Computed values

crystal & case & method & remark & result \\
\hline
OH-covered m-HfO$_2$($\bar{1}$11) (terminal hydroxyls: 2.3 nm⁻², bridging hydroxyls: 2.3 nm⁻²) & MoCl5 adsorbed on a full inhibitor layer of (dimethylamino)trimethylsilane (bound by SiMe3(NMe2) + H* → SiC3H9* + C2H7N; 3.1 per nm²), less one molecule per cell,, 1.31 nm² cell & transition-state theory on HSE06-D3(BJ)//r²SCAN+rVV10 & not checked against measurements; the reference layer relaxed to a lower form; with estimated vibrations & molecular desorption activation energy from the local Arrhenius slope at 400 °C 1.58 eV; log10 of the rate coefficient for molecular desorption in s⁻¹ at 250 °C 3.9; log10 of the rate coefficient for molecular desorption in s⁻¹ at 400 °C 7.3; log10 of the rate coefficient for molecular desorption in s⁻¹ at 550 °C 9.5 \\
bare Ru(0001) & reaction [C6H6N]* + Hf(MeCp)2Me2 → Me* + [C6H6N]Hf(MeCp)2Me* (Hf(MeCp)2Me2 = dimethylbis(methylcyclopentadienyl)hafnium) at a full inhibitor layer of aniline (bound by aniline → C6H6N* + ½ H2; 1.9 per nm²), less one molecule per cell,, 1.57 nm² cell & r²SCAN+rVV10 & not checked against measurements & ΔE, separated reactants → adsorbed products -1.87 eV \\
model SiOCH: methylated a-SiO$_2$, 2.8 Si-CH$_3$ nm⁻², 1.4 OH nm⁻² & reaction O-H* + Ni(dmap)2 → O-Ni(dmap)* + Hdmap (Ni(dmap)2 = bis(1-dimethylamino-2-propoxo)nickel) at a full inhibitor layer of (dimethylamino)trimethylsilane (bound by SiMe3(NMe2) + H* → SiC3H9* + C2H7N; 0.7 per nm²), 1.45 nm² cell & HSE06-D3(BJ)//r²SCAN+rVV10 & not checked against measurements; one patch of a glass that a learned potential made; the slab may have a lower form & ΔE, separated reactants → adsorbed products -0.29 eV; ΔE$_r$ for non-interacting reactants going to non-interacting products 0.43 eV \\
bare TiN(100) slab & reaction Mo(cht)(CO)3 → Mo(cht)(CO)2* + CO* (and then CO leaves to the gas; Mo(cht)(CO)3 = tricarbonyl(cycloheptatriene)molybdenum) at a full inhibitor layer of ethanol (bound by EtOH → C2H5O* + ½ H2; 6.7 per nm²), less one molecule per cell,, 1.78 nm² cell, gas at 10 Pa & transition-state theory on r²SCAN+rVV10 & not checked against measurements; from a constrained structure, not a true saddle; with estimated vibrations & Arrhenius parameter E$_a$ for the rate constant from the adsorbed state at 250 °C 1.62 eV; log10(ν / s⁻¹) of the reaction out of the adsorbed state at 250 °C 10.8; log10[k(250 °C)/s⁻¹] for the adsorbed precursor state reacting -4.7; log10 of the backward rate constant (s⁻¹) at 250 °C 7.7; lg of the reactive collision probability at the surface at 250 °C -17.4 \\
pristine W(110) & reaction [C6H6N]* + MoF6 → F* + [C6H6N]MoF5* at a full inhibitor layer of aniline (bound by aniline → C6H6N* + ½ H2; 2.7 per nm²), 1.48 nm² cell & r²SCAN+rVV10 & an unconfirmed saddle & q$_{Bader}$ of the reacting W atom at the transition state 0.44 e; q$_{Bader}$ of the reacting N atom at the transition state -1.24 e; q$_{Bader}$ of the reacting Mo atom at the transition state 2.61 e; q$_{Bader}$ of the reacting F atom at the transition state -0.75 e \\
pristine Cu(110) & reaction MoCl5 → MoCl4* + Cl* at a full inhibitor layer of (dimethylamino)trimethylsilane (bound by SiMe3(NMe2) → SiC5H14N* + ½ H2; 1.9 per nm²), 1.08 nm² cell & rev-vdW-DF2//r²SCAN+rVV10 & not checked against measurements; an unconfirmed saddle; the inhibitors move aside, over an unknown barrier & saddle-point energy relative to the isolated reactants -2.36 eV; E$_{TS}$ − E$_{IS}$, with the adsorbed state as initial state (IS) 0.32 eV; TS energy on the inhibited surface relative to that on the uninhibited surface, each at its best site 1.26 eV \\